compound & case & functional & remark & result \\
\hline
gas-phase formation of BBr$_2$OCH$_3$ and HBr from BBr$_3$ and CH$_3$OH by protonolysis & - & ωB97X-D3(BJ) & - & length of the newly formed B–O bond in the first product 1.33 Å; MBO of the newly formed B–O bond in product 1 1.51; Hirshfeld charge of B in the first product 0.17 e; new H–Br bond length in the second product 1.42 Å; Mayer bond order of the second product's new hydrogen–bromine bond 0.99 \\
PCl$_3$ adsorbed on the clean TiN(100) surface & coverage 0.86 per nm², reacted: split into PCl2 (on Ti) and Cl (on Ti), 1 P-Cl bond opened & vdW-DF2 & - & shortest Cl-Ti bond length between adsorbate and surface 2.39 Å \\
amorphous In-Ga-Zn oxide (In:Ga:Zn = 3:1:2) & Zn atom (bonded to 4 O at 1.94 to 1.99 Å), defect-free, quenched sample 1 & r2SCAN with semicore states & such values missed their lab check; a learned potential made the glass & zinc-67 quadrupolar coupling C_Q 10.9 MHz \\
N_O defect in a-In-Zn-O (In/Zn = 2/1) & on a fourfold O site with Zn (2.07, 2.10 Å) and In (2.17, 2.32 Å) neighbors in the pristine host, Fermi energy at the conduction band edge, with respect to ½N$_2$ and ½O$_2$ & DFT (r2SCAN) & a learned potential made the glass; not checked against measurements, and a related check on crystals missed; a single hole may be bound too weakly; one site in one model & E$_{form}$, charge state 0 4.61 eV \\
AlH$_2$(CH$_2$CHCH$_2$)* dissociation to AlH(CH$_2$CHCH$_2$)* + H* on the RhAl(110) surface exposing both Al and Rh & - & optB88-vdW//rev-vdW-DF2 & the same calculation in rev-vdW-DF2 missed its lab check & E$_{TS}$ − E$_{IS}$, with the adsorbed reactant as initial state 0.02 eV; transition-state energy relative to the gas-phase reactant -3.06 eV \\
bare NiAl(110) & surface Ni atom (bonded to 6 Al and 3 Ni, and to O of the adsorbate; 0.2 Å below the adsorbate-free surface's top heavy atom; one of 2 alike) beside intact adsorbed O3, coverage 1.08 per nm² & PBEsol ΔSCF on r2SCAN+rVV10 geometries & its lab check passed, but had no case like this; at best metastable, as a reacted form is lower & Fermi-referenced Ni 2p3/2 XPS binding energy calibrated to a single measured peak 852.50 eV; Ni 2p3/2 core-level shift with respect to the substrate line -0.37 eV \\
amorphous Hf$_{0.5}$Zr$_{0.5}$O$_2$ on an amorphous SiO$_2$ substrate & Hf atom (bonded to 7 O at 2.03 to 2.22 Å; 6.1 Å into the amorphous Hf0.5Zr0.5O2 from the interface) in a stack & hybrid DFT (HSE06) & one small model of the interface & q$_{IAO}$(Hf) in the ground state 1.56 e \\
loss of one I atom from adsorbed SiI$_4$ to the surface, forming SiI$_3$* and I*, on Si-terminated MoSi$_2$(112) in the tetragonal phase & - & rev-vdW-DF2 & this method missed its lab check; the saddle is mainly another motion than the bond's breaking & transition-state energy relative to the gas-phase reactant -1.41 eV \\
substitutional N_O in the a-HfO$_2$-based stack between W(110) electrodes, O excess 6.2 nm⁻² & N = 8.8×10¹³ cm⁻², 1.3 Å from the electrode's outermost plane at interface 1, site with 1 Hf and 2 W bonds & DFT (r2SCAN) & one site in one model; not checked against measurements & formation energy with the electron reservoir at the electrode Fermi level and N$_2$ and O$_2$ molecules as the atomic reservoirs 2.08 eV \\
two-atom system of uncharged Be and P in free space & most stable electronic state found, E = 0 for the dissociated atoms & scalar-relativistic ωB97M-V & not checked against measurements & interaction energy at a separation of 1.3 Å 5.753 eV; interaction energy at a separation of 1.4 Å 3.081 eV; interaction energy at a separation of 1.5 Å 1.074 eV; interaction energy at a separation of 1.6 Å -0.161 eV; interaction energy at a separation of 1.8 Å -1.170 eV \\
H$_2$ adsorbed on the Mo(110) surface precovered with 2.7 × 10^14 N(CH$_3$)$_2$/cm² & in-plane cell area 1.12 nm² & r2SCAN+rVV10//rev-vdW-DF2 & the same calculation in rev-vdW-DF2 missed its lab check on clean surfaces; an adsorbed state may be short-lived; it may split as it lands & change in adsorption energy relative to the clean surface (positive = weaker binding) -0.01 eV \\
InGaZnO$_4$ quenched into the amorphous state at 270 K ps⁻¹ & O atom (bonded to 1 In and 3 Ga; 3.72 Å from the defect) at interstitial H (charge +1; as a hydroxyl; nearest metals Ga at 2.4 Å, Zn at 2.5 Å, Zn at 2.6 Å, In at 2.9 Å and Zn at 2.9 Å) & LAK on r2SCAN geometries & such values missed their lab check; a learned potential made the glass; includes a lasting rearrangement of the glass & ¹⁷O quadrupole coupling C_Q (eQV_zz/h) -2.55 MHz \\